[r2SCAN] Mn2FeCo2IrAl2 in P-4m2: plasma frequency = 2.52 eV, square root of the mean-square Fermi velocity = 2.60 ×10⁵ m/s, interconnect figure of merit ρλ = 21.8 ×10⁻¹⁶ Ω m², minimum plasma energy ħω_p = 2.47 eV, maximum plasma frequency = 2.61 eV, electrical resistivity times electron mean free path (ρ·λ) for transport along the best axis = 21.3 ×10⁻¹⁶ Ω m²
[r2SCAN] titania in C2/m: ΔE_hull = 48 meV atom⁻¹, atomization energy per atom = 6.73 eV atom⁻¹, mass density = 4.03 g cm⁻³; vs measured: TiO2 (phase not stated): cohesive energy = 6.3 eV per atom (298 K), density = 4.25 g/cm³ (theoretical density)
[r2SCAN+rVV10] K2AcUS4 in P2/m: b-axis hole mass m_h,b = 0.63 m0, hole effective mass at 2 degrees from the crystallographic a direction = 24 m0
[r2SCAN] Ag4BiSb in F-43m: lightness in the CIE L*a*b* color space = 85, a* (CIELAB colour) = -2, b* = 7, C* (CIELAB color) = 7